{"formula": "(001) Sn₂RhLa surface", "sg": "#63", "case": "9.2 Å thick layer", "xc": "r2SCAN meta-GGA", "average nearest-neighbor distance [angstrom]": 2.781, "slab thickness between the outermost nuclei [angstrom]": 7.277, "shortest interatomic contact [angstrom]": 2.605}
{"formula": "PbTa₂K₃O₉", "sg": "#164", "case": "neutral vacant O site (next to 2 Ta), relative to the pure elements, supercell of 30 atoms", "xc": "r2SCAN meta-GGA", "formation enthalpy [eV]": 0.2}
{"formula": "TiCrAgS₄", "sg": "#3", "xc": "SCAN+rVV10", "highest spin moment of any atom [μB]": 2.895}
{"formula": "MoW₅Ta₆", "sg": "#71", "xc": "DFT (PBEsol)", "remark": "without LO-TO splitting", "highest phonon wavenumber at q = 0 (without LO–TO splitting) [1/cm]": 224}
{"formula": "ordered Al₀.₃₇₅In₀.₆₂₅P₀.₂₅Sb₀.₇₅", "sg": "#6", "xc": "r2SCAN meta-GGA", "formation enthalpy [eV atom⁻¹]": -0.3}
{"formula": "Fe₂Ge", "sg": "#139", "xc": "r2SCAN meta-GGA", "total magnetic moment per atom [μB/atom]": 1.8}
{"formula": "(001) Rh₃V₂ surface", "sg": "#71", "case": "6.9 Å thick layer", "xc": "DFT (PBEsol)", "surface energy γ [J/m2]": 2.5}
{"formula": "Ba2TeH2", "sg": "I4/mmm", "xc": "DFT-LDA", "electron band mass [m0]": 0.40}
{"formula": "InFe₂Ba₃O₉", "sg": "#164", "xc": "r2SCAN meta-GGA", "remark": "doubtful", "spin polarisation near the Fermi level [%]": 52.43}
{"formula": "WN2", "sg": "P6422", "case": "(11-20) surface, 12.6 Å film", "xc": "HSE06 hybrid DFT", "calculated VBM–CBM gap [eV]": 0.0}
{"formula": "Hf3Sn2S7Se3", "sg": "P3m1", "case": "P substituting for Se (site 3 of 3), 1 in 9", "xc": "SevenNet-l3i5 (machine-learned potential)", "remark": "doubtful: it includes the strain energy of another functional's geometry", "substitutional energy [eV]": 1.3}
{"formula": "Ce₂Si₇", "sg": "#65", "xc": "MACE-MPA-0 (machine-learned potential)", "volume [Å³/atom]": 18}
{"formula": "InPdTi", "sg": "#189", "xc": "PBEsol+DMFT", "largest long-lived d-shell local moment in the paramagnetic state [μB]": 0.416, "largest instantaneous d-electron local moment [μB]": 1.687, "quasiparticle mass enhancement": 1.463}
{"formula": "Ga₂Ti₆P", "sg": "#189", "xc": "DFT (PBEsol)", "density of states within about 0.4 eV of the Fermi energy [states/eV per atom]": 0.966}
{"formula": "Ag₃Zn₄", "sg": "#139", "xc": "DFT (PBEsol)", "remark": "doubtful: it relaxed to a cell whose proportions differ from the given one's by over 8%", "volume [Å³/atom]": 15}
{"formula": "InAlGaPdIr₂Ta₃", "sg": "#6", "xc": "DFT-LDA", "density of states within about 0.4 eV of the Fermi energy [states/eV per atom]": 0.506}